Computed values

GW (G₀W₀@r2SCAN) predicts that Zn5SeTe4 (space group I-4) has an onset of strong absorption (10 per μm) of 3.457 eV, a reflectance at 589 nm of 23.39 %, a refractive index at 589 nm of 2.873, an extinction coefficient at 589 nm of 0.000, a refractive index at 193 nm of 1.844 and an extinction coefficient at 193 nm of 2.368. WC gives MgInSnSb (space group #99) (remark: doubtful) a density of states within about 0.2 eV of the Fermi level of 0.410 states/eV per atom and a mean Fermi velocity of 9.323 10⁵ m/s.